[r²SCAN+rVV10] pristine CoSi2(111) terminated by a complete Si–Co–Si triple layer, surface Si atom (bonded to 3 Co and 2 Si, and to O of the adsorbate; level with the adsorbate-free surface's top heavy atom) beside reacted CF3COOH (split into OH (on Co and Si) and C2F3O (on Co and Si)), adsorbate coverage of 0.91 per nm² (remark: other products may be lower): shortest bond length Si-Co = 2.19 Å, longest bond length Si-Co = 2.33 Å, shortest bond length Si-Si = 2.58 Å, longest bond length Si-Si = 2.59 Å, bond length Si-O (to the adsorbate) = 1.71 Å